First-principles data

BaCaTi2O6 (Fm-3m), on the lattice of BaSrTi2O6 / DFT-LDA / lowest optical-branch frequency at the BZ center (negative for an imaginary mode) -147.3 cm^-1
SrAl2PbO6 (P4/mmm) / SevenNet-l3i5 (machine-learned potential) / lowest optical-branch frequency at the BZ center (negative for an imaginary mode) -87.24 cm^-1
orthorhombic ordered Si₀.₅Ge₀.₅ (#51), strained +5.4% in shear between [010] and [100] / GGA-PBE / lowest optical-branch frequency at the BZ center (negative for an imaginary mode) 98.67 cm^-1
rhombohedral ordered GaP₀.₂As₀.₈ (#160) / SevenNet-l3i5 (machine-learned potential) / lowest optical-branch frequency at the BZ center (negative for an imaginary mode) 42.29 cm^-1
Pb3Se2Te (P-3m1), -0.75% biaxial strain in the (0001) plane / PW91 / lowest optical-branch frequency at the BZ center (negative for an imaginary mode) 35.13 cm^-1
NaO4I (I41/a) / DFT-LDA / lowest optical-branch frequency at the BZ center (negative for an imaginary mode) 92.65 cm^-1
gallium-I, +2% strain along [010], no Poisson relaxation / PET-OMat-S (machine-learned potential) / lowest optical-branch frequency at the BZ center (negative for an imaginary mode) 58.58 cm^-1
trigonal HfSSe (#156) / rev-vdW-DF2 / lowest optical-branch frequency at the BZ center (negative for an imaginary mode) 108.6 cm^-1